Computed values

| formula | symmetry | system | method | remark | result |
|---|---|---|---|---|---|
| NiMnCr2O6 | R3 | - | r²SCAN+U and HSE06 | - | peak electromechanical coupling k² of the shear thickness mode 0.5 %; largest thin-film piezoelectric coefficient e_31,f 0.38 C/m2; maximum piezoelectric energy-harvesting figure of merit (FOM) 1.5 GPa |
| Sc4Ir7Ge6 | Im-3m | - | r²SCAN | - | average vibrational frequency of the scandium atoms 181 cm^-1; average vibrational frequency of the iridium atoms 130 cm^-1; average vibrational frequency of the germanium atoms 206 cm^-1 |
| KScS2 | R-3m | at 300 K | r²SCAN | - | median phonon mean free path for heat conduction 13 nm; median group velocity of heat-carrying phonons 2.9 km s⁻¹; median τ of heat-carrying phonons 4.9 ps |
| CaHf(BO3)2 | R-3 | - | r²SCAN | without LO-TO splitting | top zone-centre optical mode 1248 cm^-1 |
| ordered Hg0.5Cd0.5Te | P3m1 | at 300 K | r²SCAN+rVV10 | - | lattice thermal conductivity κ_L in the a direction 0.95 W/(m K); LTC along the b-axis 0.95 W/(m K); c-axis phonon thermal conductivity k_ph 0.91 W/(m K) |
| Sr3YCr2O8 | P1 | - | r²SCAN+U | - | vibrational contribution to the free energy at 50 K 59 meV/atom; vibrational contribution to the free energy at 100 K 57 meV/atom; vibrational contribution to the free energy at 200 K 47 meV/atom; vibrational contribution to the free energy at 298 K 29 meV/atom; vibrational contribution to the free energy at 600 K -63 meV/atom; vibrational contribution to the free energy at 1000 K -243 meV/atom |
| CrPt8 | I4/mmm | - | GGA-PBEsol | - | current-weighted MFP at 300 K 6.0 nm; spin polarisation of the current towards the majority spin -20 % |
| manganese phosphorus trisulfide (MnPS3) | P-31m | - | PBEsol+U | - | ε(0) 9 |